First-principles data

At the PBE level, the (001) facet of InGaBi₂ (No. 137) (4.9 Å slab) shows a mean nearest-neighbour distance of 3.041 Å, a film thickness measured between the outermost atomic centers of 3.661 Å and a smallest interatomic separation of 3.041 Å.
At the PBEsol level, the (010) facet of WPSb (No. 36) (18.1 Å slab) shows a mean nearest-neighbour distance of 2.470 Å, a film thickness measured between the outermost atomic centers of 17.52 Å and a smallest interatomic separation of 2.361 Å.